Calculated properties

## ordered Hf<sub>0.5</sub>Zr<sub>0.5</sub>O<sub>2</sub> (space group Pc), gallium–aluminum defect pair (Ga<sub>Hf</sub>–Al<sub>Hf</sub>), polar orthorhombic phase, Hf and Zr in alternate (001) planes, charge -1, spin 1/2, about C1 symmetry, nucleus: Zr with 7 O at 2.05 to 2.34 Å, 3.5 Å from the atom with the most spin
HSE06 results
remark: this charge is never the stable one; the isotropic part lacks core polarization
axial hyperfine parameter b of ⁹¹Zr (defined by A∥ = a + 2b): -0.34 MHz

## cubic diamond (C), substitutional molybdenum (Mo<sub>C</sub>), off-centre Mo configuration with q = +2, phonon–electron scattering omitted
HSE06 (partly with r2SCAN force constants) + T-matrix and Boltzmann transport results
remark: the same calculation in r2SCAN missed its lab check on dopants that give free carriers; from a small supercell, whose images affect the defect strongly
κ<sub>L</sub> at 300 K with 1 × 10¹⁷ defects/cm³: 2570 W m⁻¹ K⁻¹
κ<sub>lat</sub>(300 K) at a defect concentration of 1×10¹⁸ cm⁻³: 2320 W m⁻¹ K⁻¹
κ<sub>L</sub> at 300 K with 1 × 10¹⁹ defects/cm³: 1410 W m⁻¹ K⁻¹
lattice heat conductivity for 1 × 10²⁰ defects per cubic centimetre at 300 K: 448 W m⁻¹ K⁻¹

## Pd (space group Fm-3m), F<sub>i</sub> migration
r²SCAN results
remark: not checked against measurements; run without spin, though r2SCAN would give the crystal moments
migration energy for three-dimensional diffusion excluding zero-point energy: 0.25 eV
ZPE-corrected migration barrier for 3D diffusion: 0.23 eV

## a-In-Ga-O (cation ratio In:Ga = 1:5), Ga atom (neighbours O at 1.87, 1.93, 1.97 and 2.02 Å; H at 1.67 Å; nearest metal Ga at 2.82 Å; 1.67 Å from the defect) at an O vacancy with two H 3.9 and 4.1 Å away (charge 0; as two H on metals; the missing O was bonded to 3 Ga; the metals nearest to the vacant site are Ga at 2.1 Å, Ga at 2.1 Å, Ga at 2.8 Å, Ga at 2.9 Å and Ga at 2.9 Å)
LAK on r2SCAN geometries results
remark: such values missed their lab check; a learned potential made the glass; includes a lasting rearrangement of the glass
⁷¹Ga quadrupole coupling C_Q (eQV_zz/h): 17.7 MHz
electric field gradient asymmetry parameter: 0.54

## wet-etch step in which aqueous F⁻ breaks the Hf-O bond of the HfO<sub>2</sub> cluster model Hf(OH)F<sub>2</sub>-OHf(OH)<sub>3</sub>, explicit solvation by 3 further H2O, 1 mol dm⁻³ etchant, mechanism in which the metal first coordinates the new ligand
r2SCAN-D4/SMD//B3LYP-D4 results
remark: this method missed its lab check; the metal has fewer neighbors than in many solids, so may react far more easily than its film; the metal may hold too few waters; ωB97M-V's barriers on metals are below measured ones; forms with a further bridge, which can be much lower, were left out
largest free energy barrier at 25 °C measured from the reactants or any preceding minimum: 68.1 kJ/mol
log₁₀(k<sub>TST</sub>/s⁻¹) per bond (25 °C, [etchant] = 1 M): 0.9

## a-Ga-Zn-O (cation ratio Ga:Zn = 2:1), O atom (bonded to 3 Ga; 2.83 Å from the defect) at interstitial H (charge +1; as a hydroxyl; nearest metals Ga at 2.4 Å, Zn at 2.4 Å, Ga at 2.6 Å, Ga at 3.1 Å and Ga at 3.3 Å)
HSE06 on r2SCAN geometries results
remark: such values missed their lab check; a learned potential made the glass
¹⁷O NMR quadrupolar coupling parameter C_Q: 6.00 MHz

## α-cristobalite SiO<sub>2</sub>(101) slab bearing 4.9 single silanols (≡Si-OH) per square nanometer of surface, band of the antisymmetric Si-O stretch of O bonded to Mg and two Si (mixed with the bend of OH bonded to Si; 2 modes per cell) at the reacting site before the step Mg-O-H* + HfCl4 → Mg-O-HfCl3* + HCl (earlier: MgCp2 binds at O-H and loses Cp as CpH, then H2O replaces the grafted group's Cp with OH, releasing CpH), A<sub>cell</sub> = 1.6 nm²
r2SCAN+rVV10 results
remark: such values missed their lab check in r2SCAN+rVV10; other bonds also changed, which the equation doesn't show
ω<sub>harm</sub> (intensity-weighted mean): 979 cm⁻¹
harmonic frequency with H replaced by D: 919 cm⁻¹

## Mo(acac)3 adsorbed on Mo(110) precovered with 14.3 Zn per nm², 1.75 nm² cell, acac: acetylacetonate
r2SCAN+rVV10//rev-vdW-DF2 results
remark: the same calculation in rev-vdW-DF2 missed its lab check on clean surfaces
adsorption energy E<sub>ads</sub> (negative = bound): -0.79 eV

## Si2N2O (space group Cmc21), F on O's site next to N on O's site, charge +1, spin 1/2, about Cs symmetry, nucleus: Si with 1 O at 1.62 Å and 3 N at 1.71 to 1.74 Å, 4.18 Å from the atom with the most spin, mean of 2 alike
HSE06 results
net spin within the atom's Voronoi cell: 0.003 electrons
N<sub>p</sub>↑ − N<sub>p</sub>↓ in the atom's PAW sphere: 0.001 electrons
atomic d spin population ρ<sub>d</sub> (PAW sphere): 0.001 electrons

## AlN, zirconium–calcium defect pair (Zr<sub>Al</sub>–Ca<sub>Al</sub>), charge +1, spin 1/2, about C1 symmetry, nucleus: Zr with 4 N at 1.99 to 2.07 Å, part of the defect, 4.73 Å from the atom with the most spin
PBEsol on HSE06 geometries results
remark: the isotropic part lacks core polarization
axial hyperfine parameter b of ⁹¹Zr (defined by A∥ = a + 2b): -0.06 MHz

## the aqueous reaction H2O + Si(OH)3(Si(SiH3)3) → Si(OH)4 + SiH(SiH3)3, undissociated molecules at 1 mol/L in pure water, no explicit solvent
r2SCAN-D4/SMD//B3LYP-D4 results
remark: checked against only a few measurements
ΔG<sub>rxn</sub> at 25 °C: -108.2 kJ/mol

## Ti2AlC (space group P63/mmc), MAX-phase structure, in shear on (0001) along [2-1-10], other stresses relaxed
r²SCAN results
shear stress based on instantaneous area at a shear strain γ of 15.8%: 11.2 GPa
shear stress based on instantaneous area at a shear strain γ of 17.5%: 10.5 GPa

## elementary step C<sub>6</sub>H<sub>6</sub>* → CHCHCHCHCHCH* on the Pt(111) surface
r2SCAN+rVV10//rev-vdW-DF2 results
remark: the same calculation in rev-vdW-DF2 missed its lab check
transition-state energy relative to the adsorbed reactant: 1.98 eV
energy of the activated complex relative to the reactant in the gas phase: -0.60 eV

## 4H-SiC, germanium–germanium defect pair (Ge<sub>Si</sub>–Ge<sub>Si</sub>), 4H polytype, charge 0, on the Si site with 4 C at 1.89 to 1.90 Å, atom: Ge with 4 C at 1.95 to 1.97 Å, part of the defect
HSE06 ΔSCF on r2SCAN geometries results
remark: such values missed their lab check
Ge 2p core-level binding energy shift relative to substitutional Ge on the Si site in charge state 0: -0.04 eV

## reaction Rh(MeCp)(chd)* → Rh(MeCp)* + chd* on Rh(111) precovered with 7.6 O per nm², 1.57 nm² cell, chd: 1,3-cyclohexadiene
harmonic transition-state theory on r2SCAN+rVV10//rev-vdW-DF2 results
remark: the same calculation in rev-vdW-DF2 missed its lab check on clean surfaces' barriers; the layer has a lower arrangement that the search missed; the search may have missed a lower arrangement of the layer; any barrier to entering the layer is left out; DFT didn't follow the whole path; the slab's lower magnetic state isn't used; may be too fast, as any rise to the separated fragments isn't counted
log10(s<sub>r</sub>) at 300 °C, with s<sub>r</sub> the reactive sticking coefficient without blocking by the layer: -0.5

## α-Ga<sub>2</sub>O<sub>3</sub> (space group R-3c), sulfur replacing oxygen (S<sub>O</sub>)
HSE06 results
remark: a further charge may be stable
upper limit of the stable charge-state range: 6 e
minimum stable charge state: 0.00 e

## Al<sub>2</sub>O<sub>3</sub> layer on the (0001) surface of GaN, N atom (bonded to 4 Ga at 1.88 to 2.10 Å; 2.5 Å from the defect's centre; 3.6 Å into the GaN from the interface at the Ga face (0001) of GaN) at a Ga vacancy (charge -3; 6.1 Å into the GaN from the interface at the Ga face (0001) of GaN) in a stack
PBEsol ΔSCF on HSE06 geometries results
remark: atoms' shifts narrowly missed their lab check; one small model of the interface; the glass has partly ordered
ΔE<sub>B</sub>^final(N 1s), screening term only, vs. the same atom without the defect: 0.10 eV

## wz-GaN:Zn,Hf with 8.33% Zn and 8.33% Hf as percentages of all cation sites, (0001) thin film under +2% biaxial strain, one quasirandom Ga<sub>40</sub>Zn<sub>4</sub>Hf<sub>4</sub>N<sub>48</sub> supercell
PBEsol results
remark: not checked against measurements
piezoelectrically stiffened longitudinal sound velocity along the c axis: 6.86 km s⁻¹

## Si(100)-(2×1) with one NH<sub>2</sub> and one H coadsorbed on each dimer in a non-alternating arrangement along the row, F atom (in CHF2; bonded to C; accepting an H bond from N; one of 2 alike) of reacted CF2 (turned into CHF2 (with H from the slab, on N)), coverage = 0.85/nm2
PBEsol ΔSCF on r2SCAN+rVV10 geometries results
remark: other products may be lower
F 1s core-level binding energy (CLBE, from the surface's pre-adsorption vacuum level, aligned to one measured peak): 691.00 eV

## amorphous In-Zn oxide (In:Zn = 2:1), O atom (bonded to 2 In and 1 Zn; 3.37 Å from the defect) at an O vacancy with one H 3.7 Å away (charge -1; as H on metal; the missing O was bonded to 1 In and 2 Zn; the metals nearest to the vacant site are Zn at 1.7 Å, In at 1.8 Å, Zn at 1.8 Å, Zn at 3.0 Å and In at 3.4 Å)
r²SCAN results
remark: not checked against measurements; a learned potential made the glass; it may ionize in a larger cell; metals trap two of the electrons, and in HSE06 such forms are almost never as stable as charge +1; without the cell's charged background, about 0.2 eV higher per unit of positive charge; with the core hole its sign may differ
initial-state chemical shift of the O 1s binding energy from its mean in the defect-free film: -0.32 eV
initial-state O 1s core-level binding energy shift relative to the same atom in the defect-free structure: 0.12 eV

## ZrSiO<sub>4</sub> (space group I4<sub>1</sub>/amd), phosphorus–nitrogen defect pair (P<sub>Si</sub>–N<sub>O</sub>), charge state 0
r²SCAN results
Bader charge on a single O atom at 3.3 Å from the defect centre: -1.48 e
Bader charge on a single O atom at 3.4 Å from the defect centre: -1.48 e
Bader charge on a single Zr atom at 3.6 Å from the defect centre: 2.75 e
average Bader charge of 2 O atoms 3.7 Å from the defect center: -1.49 e
Bader charge on a single Zr atom at 3.9 Å from the defect centre: 2.75 e
Bader charge on a single Zr atom at 4.0 Å from the defect centre: 2.75 e

## regular arsenic-arsenic bond near the interface of Al<sub>2</sub>O<sub>3</sub> with the arsenic-terminated (001) face of GaAs, 1.0 Å into the GaAs from interface 1, the upper As-terminated (001) face of GaAs against Al2O3, total charge 0, reaction: among the atoms of As-As + HF, a step that breaks As-H and forms As-H
RPBE results
remark: one path at one site in one model; a more direct path may be much lower; not checked against measurements
forward activation energy: 1.45 eV
reverse activation energy: 0.95 eV

## (100) surface of β-ZrF<sub>4</sub> with one ZrF<sub>4</sub> unit added, reaction ZrBr3* + F* → ZrFBr3(g) at the added Zr atom (originally bonded to 6 F), A = 1.54 nm² per surface cell
HSE06-D3(BJ)//r2SCAN+rVV10 results
remark: not checked against measurements; a state may be metastable
etch product desorption energy: 1.59 eV

## amorphous InGaZnO_x (In/Ga/Zn molar ratio 1/1/2), O atom (bonded to 2 In and 2 Zn; 3.82 Å from the defect) at an O vacancy (charge 0; the missing O was bonded to 1 In and 2 Zn; nearest metals Zn at 1.6 Å, Zn at 1.6 Å, In at 2.1 Å, Zn at 2.8 Å and In at 3.0 Å)
r²SCAN results
remark: not checked against measurements; a learned potential made the glass; with the core hole its sign may differ
initial-state chemical shift of the O 1s binding energy from its mean in the defect-free film: -0.06 eV
initial-state O 1s core-level binding energy shift relative to the same atom in the defect-free structure: -0.01 eV